Within PBEsol on HSE06 geometries, a Fe_La center in hexagonal lanthana (space group No. 164) (charge 0, spin 5/2, about C3v symmetry, nucleus: La with 7 O at 2.37 to 2.77 Å, 3.93 Å from the atom with the most spin, mean of 6 alike) (remark: hardly checked against measurements for such a metal; the isotropic part lacks core polarization) is found to have a ¹³⁹La isotropic hyperfine coupling constant of 4.03 MHz and an axial component T of the ¹³⁹La A-tensor (A∥ = a_iso + 2T) of 0.66 MHz.